First-principles data

Crystal & Space group & Case & Functional & Remark & Result \\
\hline
clean C54-TiSi$_2$(001) & - & Cl atom (bonded to Ti of the surface; one of 2 alike) of reacted Cl2 (split into 2 × Cl (on Ti)), adsorbed at a surface density of 0.64 × 10¹⁴ per cm² & r²SCAN on r²SCAN+rVV10 geometries & the thin slab distorts; the surface is metastable, as it has a lower form; other products may be lower & ground-state partial charge on Cl from Bader analysis -0.63 e; net Bader charge of the core-ionized chlorine atom, core-hole charge included -0.01 e; Bader electrons gained by the adsorbate upon core-hole creation (overestimates the charge transfer) 0.41 \\
non-crystalline InGaZnO$_4$ carrying 6.9 OH per nm² of surface & - & Si atom (bonded to 4 F, and to O of the surface) of intact adsorbed SiF4, adsorbed at a surface density of 0.86 × 10¹⁴ per cm² & r²SCAN+rVV10 & one small patch, and a learned potential made the glass; the surface is metastable, as it has a lower form; a bond of the surface opens & shortest Si–F bond length 1.59 Å; largest bond length d(Si–F) 1.82 Å; Si–O bond length to the surface 1.64 Å; vertical distance above the highest heavy atom of the adsorbate-free surface 0.4 Å \\
aqueous cleavage of the Si-Si bond of SiH(OSiH3)2-SiH3 (a cluster model of silicon's native oxide) by water & - & in pure water, 3 extra waters treated explicitly, associative pathway other than the most favorable one found & ωB97M-V/C-PCM//B3LYP-D4 & this method missed its lab check & Δ‡G at 25 °C (greatest increase from the reactants or any preceding local minimum) 112.7 kJ/mol \\
2H-WSe$_2$ & - & vacancy–P complex (Va$_{\mathrm{Se}}$–P$_{\mathrm{Se}}$), 2H polytype, at the measured lattice, charge -1, atom: P with 3 W at 2.42 to 2.46 Å, part of the defect & PBEsol ΔSCF on r²SCAN geometries & such values missed their lab check, which had only other elements & P 2p binding energy minus that of phosphorus substituting for selenium in charge state -1 0.04 eV \\
tin substituting for gallium together with added hydrogen near the amorphous HfO$_2$/amorphous InGa$_3$Zn$_2$O$_8$ interface & - & depth in a-InGa$_3$Zn$_2$O$_8$ = 6.3 Å, relative to interface 1 & r²SCAN & one site in one model; not checked against measurements & binding energy with respect to atomic H (positive = exothermic binding) at E$_F$ = E$_V$ of amorphous InGa$_3$Zn$_2$O$_8$ 4.62 eV; binding energy with respect to atomic H (positive = exothermic binding) at E$_F$ = E$_V$ + E$_g$/2 of amorphous InGa$_3$Zn$_2$O$_8$ 3.76 eV; binding energy E$_b$ referenced to an isolated H atom, positive for a bound state, for the Fermi level at the conduction band minimum of amorphous InGa$_3$Zn$_2$O$_8$ 2.91 eV \\
tungsten cluster (n = 3) on a bare TiC(100) substrate & - & lowest-energy geometry found, no chemical reaction with the support & RPBE & the same calculation in r2SCAN+rVV10 missed its lab check; rests on an intact structure that is metastable against reacting with the surface & energy released per atom when isolated adatoms aggregate into the cluster (positive if exothermic) 0.65 eV; dissociation energy for loss of one atom as an isolated adatom 1.52 eV; E$_{form}$ per atom (vs. bulk metal) 2.41 eV; binding energy per atom relative to free atoms (positive = bound) 5.24 eV \\
amorphous In-Zn oxide (In:Zn = 2:1) & - & O atom (bonded to 3 In and 1 Zn; 3.40 Å from the defect) at an O vacancy (charge +2; the missing O was bonded to 4 In; nearest metals In at 2.0 Å, In at 2.1 Å, In at 2.3 Å, In at 2.6 Å and In at 3.4 Å) & r²SCAN & such values missed their lab check; a learned potential made the glass & ¹⁷O C_Q 3.28 MHz; η (EFG) 0.27 \\
zinc-blende GaAs & F$\bar{4}$3m & H–N complex (H$_{\mathrm{i}}$–N$_{\mathrm{As}}$), energetically preferred configuration in each charge state & r²SCAN & - & defect relaxation volume for q = 0 -10.9 Å^3; dE_f/dε for biaxial strain in the (001) plane, tension positive, q = 0 57 meV/%; dE_f/dε for uniaxial stress ∥ [110] (ε > 0 in tension, q = 0, min. over orientations) -18 meV/%; strain sensitivity of the defect formation energy under [110] uniaxial tensile stress, signed maximum over orientations (q = 0) 73 meV/% \\